First-principles data

compound & space group & system & functional & result \\
\hline
rhombohedral Zn$_{7}$S$_{4}$Te$_{3}$ & R3m, #160 & - & r2SCAN+rVV10 & computed largest energy gap near the Fermi level 0.615 eV; computed E$_{LUMO}$ − E$_{HOMO}$ 0.615 eV \\
PtSSe & P-3m1 & sheet, 3 layers & r2SCAN+D3(BJ) & energy of cleavage 0.5 J/m2 \\
Eu5Pd2 & C2/c & (100) surface, 8.2 Å film & DFT-PBEsol & magnetic moment per atom 5.1 μB/atom \\
trigonal CsNaCd$_{2}$Sb$_{2}$ & P-3m1, #164 & - & DFT-HSE06 & computed VBM–CBM gap 0.3 eV \\
PtNi2Te3S3 & R3 & - & r2SCAN+rVV10 & heat of formation -0.3 eV per atom \\
orthorhombic CdHgS$_{2}$ & Pna2$_{1}$, #33 & (100) face, 7.2 Å film & DFT-PBEsol & CBM depth below vacuum 4.6 eV \\
orthorhombic Sr$_{3}$MgIn & Cmcm, #63 & - & DFT-r2SCAN & a-axis lattice constant 5.846 Å; unit cell dimension b 22.71 Å; c lattice constant 5.844 Å; crystal density 3.441 g/cc; nearest-neighbor distance averaged over all atoms 3.536 Å; closest atom–atom distance 3.531 Å \\
tetragonal In$_{3}$BiTe$_{4}$ & I4/mmm, #139 & (100) face, 15.6 Å film & DFT (LDA) & vacuum work function 4.6 eV \\